HSE predicts that aluminum on the arsenic site in Zr3CAs (Cmcm, #63) (1 out of 6) has a density of states within about 0.4 eV of the Fermi level of 0.391 states/eV per atom. HSE gives Al substituting for Ge in Ni5GeSi (P4/mmm) (1 in 4) a density of states within about 0.4 eV of the Fermi level of 0.253 states/eV per atom. GGA-PBEsol gives chromium on a lattice site in diamond-cubic Ge (1 out of 54) (remark: doubtful: the moment doesn't fit the electron count, so bands are partly filled on this k-mesh) a density of states within about 0.4 eV of the Fermi level of 0.111 states/eV per atom, a spin polarisation near the Fermi level of 19.28 %, a net spin moment of the cell of 2.37 μB and a largest spin moment on one atom of 2.508 μB. HSEsol predicts that a neutral missing vanadium atom (site 1 of 2) in V3WTa2C6 (C2/m, #12) (periodic cell with 24 atoms) has a density of states within about 0.4 eV of the Fermi level of 0.340 states/eV per atom.